Calculated properties

Q: What does DFT-r2SCAN give for a Ga atom (neighbours O at 1.81, 1.83 and 1.83 Å; nearest metal In at 3.02 Å; 2.05 Å from the defect) at an O vacancy (charge +1; the missing O was bonded to 2 In, 1 Ga and 1 Zn; nearest metals Ga at 2.1 Å, In at 2.1 Å, Zn at 2.6 Å, In at 2.6 Å and Zn at 3.5 Å) in amorphous InGaZnO4 with a low mass density of 4.75 g cm⁻³ (remark: a learned potential made the glass; this form is never the stable one in HSE06)?
A: The Ns↑ − Ns↓ in the atom's PAW sphere is 0.031 electrons, the atomic p spin population (PAW sphere) is 0.033 electrons and the net spin of d character in the atom's projector augmented-wave sphere is 0.013 electrons.